Task: estimate the r2SCAN+rVV10 result for Ba2Sr3Sb3 (P63/mcm) (face: (0 0 1)).
Answer: area fraction of {0001} facets in the Wulff shape 7 %